Calculations on VF2Cl2 [P2/c, #13] (at 6 GPa) with rVV10 yield a net magnetic moment μ of 0.20 μB/atom.
Calculations on chromium monogermanide (CrGe) [P213, #198] (+1.5% biaxial (001) strain at constant perpendicular cell length) with HISS yield a net magnetic moment μ of 2.00 μB/atom.